Calculated properties

When a C_N^× center in Ta2CN (P-6m2, no. 187) (32-atom cell, from the pure elements) is calculated with DFT (PBEsol), the formation energy is 2.13 eV.
We ran DFT (r2SCAN) on scandium(III) selenide (R-3c, no. 167) and found that its average electron effective mass is 1.08 m0.